{"formula": "wolfram (W)", "sg": "Im-3m", "case": "free-standing 1.12 nm thick (110) film, 5 atomic planes, ordered array of 7 Cl adatoms per nm² on the upper surface", "xc": "r2SCAN meta-GGA", "height of Cl above the film's highest atom [Å]": 1.89, "shortest distance from adsorbed Cl to W [Å]": 2.46}